Calculated properties

## HfO2(-111) (monoclinic, hydroxylated, terminal OH 2.3/nm², bridging OH 2.3/nm²), band of the symmetric C-H stretch of CH3 bonded to N (2 modes per cell) at the reacting site after the step O-H* + SiMe2(NMe2)2 → O-SiMe2(NMe2)* + HNMe2, 1.3 nm² cell
r2SCAN+rVV10 results
remark: such values missed their lab check in r2SCAN+rVV10; the product may have lower forms
intensity-weighted mean harmonic frequency: 2992 cm⁻¹
band position with Morse anharmonic correction: 2866 cm⁻¹
harmonic vibrational frequency upon H-to-D isotopic substitution: 2151 cm⁻¹

## orthorhombic ordered Hf0.5Zr0.5O2 in Cmmm, no. 65, point defect Mg_Zr
DFT (r2SCAN) results
remark: this charge state isn't settled
on-site magnetic moment of Mg in the +1 charge state, integrated over the PAW sphere: 0.00 Bohr magnetons